{"formula": "Mn3BN3", "sg": "P4/mmm", "xc": "PET-OMat-S (machine-learned potential)", "enthalpy of formation [eV atom⁻¹]": -0.17}
{"formula": "Bi2Sn2Te5", "sg": "Cm, monoclinic", "xc": "r²SCAN", "remark": "doubtful: it includes the strain energy of another functional's geometry", "enthalpy of formation [eV atom⁻¹]": -0.21}
{"formula": "SrNb3C6", "sg": "R3m", "xc": "MACE-MPA-0 (machine-learned potential)", "enthalpy of formation [eV atom⁻¹]": 0.09}
{"formula": "Zr2YNaO6", "sg": "Amm2, orthorhombic", "xc": "r²SCAN", "remark": "doubtful: it includes the strain energy of another functional's geometry", "enthalpy of formation [eV atom⁻¹]": -3.41}
{"formula": "barium zirconium sulfide (BaZrS3)", "sg": "P63/mmc, hexagonal", "xc": "PBEsol", "enthalpy of formation [eV atom⁻¹]": -1.83}
{"formula": "Co2SiGe", "sg": "Pmc21, orthorhombic", "xc": "PBE", "enthalpy of formation [eV atom⁻¹]": -0.34}
{"formula": "FeCoB", "sg": "Ima2, orthorhombic", "xc": "MACE-MPA-0 (machine-learned potential)", "enthalpy of formation [eV atom⁻¹]": -0.30}
{"formula": "YAl2N3", "sg": "Immm", "xc": "PET-OMAD-S (machine-learned potential)", "enthalpy of formation [eV atom⁻¹]": -1.30}
{"formula": "VSc5N6", "sg": "P-3m1, trigonal", "xc": "PBEsol", "enthalpy of formation [eV atom⁻¹]": -1.95}
{"formula": "GaPb", "sg": "I-4m2, tetragonal", "xc": "optB86b-vdW", "enthalpy of formation [eV atom⁻¹]": 0.17}
{"formula": "NbHf6C4N3", "sg": "R3m, rhombohedral", "xc": "r²SCAN", "enthalpy of formation [eV atom⁻¹]": -1.38}
{"formula": "WMo3Se8", "sg": "Pmm2, orthorhombic", "xc": "SCAN", "remark": "doubtful: it includes the strain energy of another functional's geometry", "enthalpy of formation [eV atom⁻¹]": -0.63}
{"formula": "GeBiSbSe4", "sg": "I-4m2, tetragonal", "xc": "optB88-vdW", "enthalpy of formation [eV atom⁻¹]": -0.18}
{"formula": "AlScAg2O4", "sg": "P-3m1, trigonal", "xc": "r²SCAN", "enthalpy of formation [eV atom⁻¹]": -2.28}
{"formula": "Pt2TaSe4Te2", "sg": "C2/m, monoclinic", "xc": "PBE", "remark": "doubtful: it includes the strain energy of another functional's geometry", "enthalpy of formation [eV atom⁻¹]": -0.30}
{"formula": "Hf2Sn2S7Se", "sg": "Cm", "xc": "r²SCAN", "enthalpy of formation [eV atom⁻¹]": -1.08}
{"formula": "Na3As-type sodium phosphide", "xc": "PBE", "enthalpy of formation [eV atom⁻¹]": -0.35, "lab value": "formation enthalpy -32 kcal/mol (Na3As type)"}
{"formula": "Li8IrO6", "sg": "P63cm", "xc": "PBE", "enthalpy of formation [eV atom⁻¹]": -1.58}
{"formula": "BaSrSnTiO6", "sg": "Pmm2", "xc": "LDA", "enthalpy of formation [eV atom⁻¹]": -3.08}
{"formula": "HfZrO4", "sg": "P21212, orthorhombic", "xc": "MS2", "remark": "doubtful: it includes the strain energy of another functional's geometry", "enthalpy of formation [eV atom⁻¹]": -3.66}
{"formula": "HfWSi2O8", "sg": "Imm2, orthorhombic", "xc": "PBEsol", "enthalpy of formation [eV atom⁻¹]": -2.54}
{"formula": "NbZrCN", "sg": "P4/mmm, tetragonal", "case": "P4/mmm order with 33% unlike pairs", "xc": "PBEsol", "remark": "doubtful: it includes the strain energy of another functional's geometry", "enthalpy of formation [eV atom⁻¹]": -1.19}
{"formula": "VHoGe", "sg": "Pnma, orthorhombic", "xc": "PBE", "enthalpy of formation [eV atom⁻¹]": -0.50}
{"formula": "Ge4SSe3", "sg": "Cm, monoclinic", "xc": "r2SCAN+rVV10", "enthalpy of formation [eV atom⁻¹]": -0.24}